DFT results

DFT (r2SCAN) gives In3Mg2Pd2(100) (space group C2/m) (9.1 Å film) a γ_surf of 0.91 J/m^2. r²SCAN+rVV10 gives Co2Sc2Zn (space group Immm) a formation enthalpy of -0.25 eV atom⁻¹. SevenNet-0 (machine-learned potential) predicts that Ba5OS5Sr (space group Cm) has a bulk modulus B of 29 GPa. DFT-PBEsol predicts that HfIr3Sc2(110) (space group P4/mmm) (6.6 Å film) has a γ_surf of 2.05 J/m^2.